We ran HSE06+D3 on Bi2 Se9 Si3 in P6$_3$/m, hexagonal and found that its volume is 30.8 Å³/atom.
When Be2 Mg3 Se4 Te1 in Imm2, orthorhombic is calculated with HSE06 hybrid DFT, the formation energy is -1.06 eV/atom.